Zn₄MgS₃Se₂ (I4̄m2, No. 119), with the lattice vectors of CdZn₄S₃Se₂ by DD-r²SCANH -> theoretical bandgap energy 3.57 eV